Computed values

PBE0-D3(BJ)/SMD//B3LYP-D4 gives the reaction in which the F⁻ anion, accompanied by the NH4⁺ cation, splits the Si–O bond of Si(OSiH3)(CH3)2–OSiH3 (a cluster model of a low-dielectric-constant organosilicate) in water (3 further explicit waters, etchant at 1 mol/L, its parts already together, associative path) (remark: this method missed its lab check; the change with temperature is unreliable) a base-10 logarithm of the per-bond Eyring rate in s⁻¹ at 80 °C and a pre-associated etchant concentration of 1 mol L⁻¹ of -0.7.